DFT results

β-Si₃N₄(0001) surface with 6.0 NH₂ and 6.0 NH groups per nm², O atom (in a molecule with no bond to the surface; bonded to H and O; donating an H bond to N; one of 2 alike) of intact adsorbed H2O2, coverage 0.67 per nm² by r2SCAN ΔSCF on r2SCAN+rVV10 geometries (remark: not checked against measurements) → initial-state contribution to the O 1s core-level shift relative to O bonded to H and O in gaseous H₂O₂ -1.93 eV
BN in F-43m, O on N's site next to interstitial H, charge +1, spin 1/2, about C3v symmetry, nucleus: N with 4 B at 1.52 to 1.58 Å, 3.26 Å from the atom with the most spin, mean of 3 alike by DFT-HSE06 (remark: this charge is never the stable one) → ¹⁴N A-tensor eigenvalue of smallest magnitude 0.27 MHz, ¹⁴N principal hyperfine coupling constant (middle by magnitude) 0.28 MHz, A(¹⁴N) principal value (largest in magnitude) 1.10 MHz, core polarisation term of the ¹⁴N isotropic HFCC -0.09 MHz
amorphous SiO₂ surface carrying 4.1 × 10¹⁴ OH/cm², band of the O-H stretch of hydrogen-bonded OH bonded to Si (the lower in wavenumber of 2 such; one mode per cell) at the reacting site before the step O-H* + (O)2Hf(C5H5)(NMe2)* → (O)3Hf(C5H5)* + HNMe2 (earlier: HfCp(NMe2)3 binds at O-H and loses NMe2 as HNMe2, then the grafted group loses NMe2 as HNMe2 to another O-H), 1.5 nm² cell by rev-vdW-DF2 (remark: one small patch, and a learned potential made the glass) → average length of the bonds undergoing the stretching vibration 0.993 Å
bixbyite indium sesquioxide in Ia3̄, La_In, C2-symmetric In site, charge +2, no free-carrier scattering, 1e20 defects/cm³, 300 K, relaxation-time approximation by r2SCAN + T-matrix and Boltzmann transport (remark: this method missed its lab check on dopants that give free carriers; the defect's scattering is probably a little low; rough, as an atom is too loosely held to be harmonic) → cut-off frequency below which phonon modes account for 50% of the lattice heat conduction 1.7 THz, MFP at the 50% point of the phonon thermal conductivity accumulation function 56 nm
*HfBr₂ → *HfBr + *Br on the Hf/N-terminated HfN(100) facet by RPBE//rev-vdW-DF2 → transition-state energy relative to the adsorbed reactant 1.09 eV
transition state of the gas-phase reaction Ru(acac)2(CO) + SiH3OH → RuH(OSiH3)(acac)2(CO), singlet path; second reactant: a molecular model of a lone silanol, in its smallest model; surface modeled: silica; acac: acetylacetonate by ωB97X-D3(BJ) → imaginary frequency ν‡ (absolute value) 260 1/cm, bond length d_C–H of the additional bond between the two reacting species 1.39 Å, Mayer bond order (MBO) of the additional C–H bond linking the reactants 0.36, net charge of the first reactant fragment from Hirshfeld population analysis 0.41 e
3C-SiC(001)-2×1 with H on all other surface sites, reaction SiHCl3(g) → SiHCl2* + Cl* (dissociative adsorption) at the two atoms of one dimer (bare Si and bare Si), 1.52 nm² cell by HSE06-D3(BJ)//r2SCAN+rVV10 (remark: r2SCAN+rVV10 missed its lab check on barriers) → surface reaction barrier from the adsorbed reactant, E_act -0.01 eV, transition-state energy relative to the separated reactants -0.77 eV, activation energy of the reverse reaction 2.61 eV, effective energy barrier (largest climb from any state to any later state on the path) 0.00 eV
Si–N bond cleavage in Si(OSiH₃)(NH₂)₂-NHSiH₃ (silicon oxynitride cluster model) by H2O in aqueous solution, 3 further explicit waters, in pure water, an alternative to the lowest path found, associative path by PBE0-D3(BJ)/SMD//B3LYP-D4 (remark: this method missed its lab check; ωB97M-V's Si-N barriers are far below those from measured etch rates) → free energy of activation ΔG_act (25 °C, max. rise from reactants or any prior minimum) 74.3 kJ/mol